Computed values

| crystal | symmetry | theory | Fermi-level density of states [per eV per atom] |
|---|---|---|---|
| La2PtSn2 | C2/m, no. 12 | r²SCAN | 0.62 |